Simulation summary

- tetragonal Hf3VCo4 in No. 123: HSE06 net moment 0.64 μB per atom